Simulation summary

Within GFN1-xTB (tight binding), CuAu-ordered Ga0.5Al0.5As ((001) plane strained biaxially by -1.5%, remaining dimensions unchanged) is found to have an energy relative to the unstrained cell of 4.608 meV/atom and a mean in-plane stress, positive in tension of -2.238 GPa.
ordered Ga0.5Al0.5Sb [P-4m2, No. 115] ((001) plane strained biaxially by -3%, remaining dimensions unchanged) was studied in PET-OMAD-S (machine-learned potential), where its energy relative to the unstrained cell equals 19.44 meV/atom and its mean in-plane stress, positive in tension equals -3.821 GPa.
Within GGA-PBE, Zr3Si3N8 [P-6, No. 174] ((0001) plane strained biaxially by +1.6%, remaining dimensions unchanged) is found to have an energy relative to the unstrained cell of 6.669 meV/atom and a mean in-plane stress, positive in tension of 5.333 GPa.
LaScS3 [Pnma] (-1.5% biaxial strain in the (010) plane) was studied in PET-MAD-S 1.6 (machine-learned potential), where its energy relative to the unstrained cell equals 4.525 meV/atom and its mean in-plane stress, positive in tension equals -2.139 GPa.
Within rev-vdW-DF2, Bi2Pb2Se5 [P-3m1, No. 164] (under biaxial strain of -2% in the (0001) plane) is found to have an energy relative to the unstrained cell of 6.111 meV/atom and a mean in-plane stress, positive in tension of -1.600 GPa.
Within MACE-MPA-0 (machine-learned potential), ordered Sc0.5Al0.5N [P-3m1, No. 164] ([1-100]–[0001] shear strain: +3.6%) is found to have an energy relative to the unstrained cell of 5.720 meV/atom and a shear stress of 5.101 GPa.
Within GGA-PBEsol, a sheet of SnZnSSe (+2% uniaxial strain in its plane, at right angles to a shortest lattice vector, other dimensions held) is found to have an energy relative to the unstrained cell of 0.381 meV/atom and a uniaxial stress, positive in tension of 0.184 N/m.
InSc2N3 [C2/m, No. 12] ([001]–[010] shear strain: +1.5%) was studied in GGA-PBEsol, where its energy relative to the unstrained cell equals 1.231 meV/atom and its shear stress equals 2.252 GPa.